Formula & Space group & System & Functional & Remark & Result \\
\hline
trisilylamine adsorbed on chlorinated monoclinic HfO2(-111), with 2.3 terminal Cl and 6.9 bridging Cl per nm² & - & coverage 0.76 per nm², intact & r2SCAN+rVV10 & not checked against measurements & adsorption energy, defined as E(adsorbate/surface) − E(surface) − E(free adsorbate) -0.44 eV \\
rhombohedral ZnInGaO$_{4}$ & R3m & La dopant on an In site, ordered model, neutral, 1e20 defects/cm³, averaged over directions & r2SCAN + T-matrix and Boltzmann transport & this method missed its lab check; the real, disordered material conducts heat much less well & phonon thermal conductivity at 200 K 36.5 W m-1 K-1; phonon thermal conductivity at 400 K 15.8 W m-1 K-1; phonon thermal conductivity at 600 K 10.2 W m-1 K-1 \\
the aqueous cleavage of the Ge-Cl bond of Ge(OH)3-Cl by water & - & 3 further explicit waters, in pure water, associative path & ωB97M-V/SMD//B3LYP-D4 & this method missed its lab check; in ωB97M-V/SMD it lies below a neighboring minimum, so is no barrier from that side & G(TS2) − G(separated reactants) for H transfer at 25 °C 17.1 kJ mol⁻¹ \\
PdAl & P213 & randomly placed Pd atoms on Al sites, 6.2 per 100 lattice sites, or 12% of the Al sites & DFT (PBEsol) & - & typical Al–Al nearest-neighbor distance 2.96 Å; typical d$_{NN}$(Al→Pd) 2.52 Å; typical Pd–Pd nearest-neighbor distance 2.73 Å \\